Computed values

formula; space group; functional; surface energy [J/m²]
ordered K0.125Na0.875CO2(12-1) surface; P1; r²SCAN+rVV10; 0.4
Ba6SnO2(11-2) surface; C2/m; r²SCAN+rVV10; 0.4